1. Mg₃Cd₂Zn₂O₇ (Cm, no. 8), neutral zinc-site vacancy (site 1 of 2), supercell size: 42 atoms: DFT-r2SCAN mean outward displacement of first-shell atoms from the defect site 0.219 Å, largest host-atom relaxation distance 0.297 Å
2. Ca₂In₂Bi₃ (100) (C2/m, no. 12), 8.1 Å slab: DFT-r2SCAN electron work function 3.9 eV